With PBEsol, we obtain for Cs2CuAuI6 (space group I4/mmm) a lowest optical phonon at the zone centre (negative if imaginary) of 22.83 cm⁻¹.